We ran DFT-r2SCAN on He trapped at a vacancy of Ru in Ru2Al3 (I4/mmm, #139) (He next to 9 Al and 5 Ru) (remark: not checked against measurements) and found that its binding energy of interstitial He to the vacancy (positive if they attract, without zero-point energy) is 2.75 eV and its binding energy of interstitial He to the vacancy (positive if they attract, with zero-point energy) is 2.76 eV.
We ran RPBE on rescaled r2SCAN geometries on He trapped at a vacancy in Ta (Im-3m) (He next to 14 Ta) (remark: not checked against measurements) and found that its binding energy of interstitial He to the vacancy (positive if they attract, without zero-point energy) is 1.76 eV and its binding energy of interstitial He to the vacancy (positive if they attract, with zero-point energy from r2SCAN) is 1.81 eV.